First-principles data

ωB97M-V/SMD//B3LYP-D4 run on third intermediate (INT3) in the aqueous H3PO4 cleavage of the Al-P bond of Al(OH)2(H2O)-PH2, a cluster model of AlP, 3 further explicit waters, etchant at 1 mol/L, a path on which the metal first binds the new group; at this point: with the bond whole and a new group other than water on the metal finished: Wiberg bond order (WBO) of the aluminum–phosphorus bond to the leaving group = 0.36, net atomic charge of the aluminum centre from intrinsic atomic orbitals = 1.38 e, IAO charge on the leaving P = 0.19 e